Within LAK, Mg6Te5Se (#12) is found to have a calculated band gap of 1.00 eV.
A (110)-oriented film of MgIr8 (about 12 Å thick ({100} on the underlying cubic axes), with Co for the outermost Ir) was studied in HSE06 hybrid DFT, where its density of states within about 0.2 eV of the Fermi level equals 0.485 states/eV per atom, its spin polarisation near the Fermi level equals -14.85 % and its largest spin moment on one atom equals 2.350 μB.
The (10-10) surface of Zr3RhNi2Ga3 (P-62m) (12.0 Å film) was studied in HSE06 hybrid DFT, where its calculated band gap equals 0.00 eV.
Na incorporated on the W sublattice in WRh3 (#194) (1 in 6) was studied in vdW-DF-cx (remark: doubtful: it includes the strain energy of another functional's geometry), where its substitution energy equals 2.28 eV.
Neutral Zn on the Sn site in Mg3Zn2Sn (#123) (54-atom cell) was studied in optB88-vdW, where its density of states within about 0.4 eV of the Fermi level equals 0.362 states/eV per atom.
Within r2SCAN meta-GGA, a (10-11)-oriented surface of corundum-type V2O3 (#167) (7.9 Å film) (remark: doubtful) is found to have a surface energy of 1.75 J/m2.
The (110) surface of Cr4SnS8 (F-43m) (10.6 Å film) was studied in DFT-LDA, where its work function equals 5.10 eV.
Within r2SCAN meta-GGA, Ba substituting for Cs in Cs2KNiF6 (Fm-3m) (1 in 8) (remark: doubtful) is found to have a substitution energy of -5.51 eV.
Within DFT (PBEsol), Bi incorporated on the Ti sublattice (6-fold site) in Ti4ZnN3 (#194) (3.12% Bi) is found to have a density of states within about 0.4 eV of the Fermi level of 0.474 states/eV per atom.
Within HSE06 hybrid DFT, a (010)-oriented surface of Ca7Pd2Au2 (#44) (15.2 Å film) (remark: doubtful: it includes the strain energy of another functional's geometry) is found to have a surface energy of 0.70 J/m2.
A (010)-oriented surface of PdSeI2 (#2) (19.0 Å film) was studied in DFT-LDA, where its work function equals 5.84 eV.
A (100)-oriented surface of Ta4MoC4 (#87) (13.8 Å film) was studied in r2SCAN meta-GGA, where its surface energy equals 2.74 J/m2.